Computed values

When tetragonal CaAuGa<sub>3</sub> (space group I4mm, #107) is calculated with r²SCAN, the theoretical fundamental gap including spin–orbit effects is 0.00 eV.
When tetragonal GaSnBi (space group I4mm, #107) is calculated with r²SCAN+rVV10, the theoretical fundamental gap including spin–orbit effects is 0.00 eV.
When monoclinic Ba<sub>8</sub>PtGa<sub>2</sub> (space group C2/m, #12) is calculated with r²SCAN, the theoretical fundamental gap including spin–orbit effects is 0.00 eV.
When Na3NpGe2Te6 (space group C2/m) is calculated with r²SCAN+rVV10, the theoretical fundamental gap including spin–orbit effects is 0.00 eV.
When TaVCo (space group Amm2) is calculated with r²SCAN, the theoretical fundamental gap including spin–orbit effects is 0.00 eV.
We ran HSE on Pd2AuSb (space group P4/mmm) and found that its theoretical fundamental gap including spin–orbit effects is 0.00 eV.
When orthorhombic AuRhSnS<sub>3</sub> (space group Cmcm, #63) is calculated with r²SCAN, the theoretical fundamental gap including spin–orbit effects is 0.00 eV.
When hexagonal Zr<sub>3</sub>NiPtCuAl<sub>3</sub> (space group P-6, #174) is calculated with r²SCAN, the theoretical fundamental gap including spin–orbit effects is 0.00 eV.